* tetragonal GaPd2Mg in #123: PBEsol (remark: without LO-TO splitting) top optical phonon 275 cm-1
* trigonal SnCd5S4Se2 in #164, in the Pb5SnS4Se2 lattice: r²SCAN (remark: without LO-TO splitting) top optical phonon 186 cm-1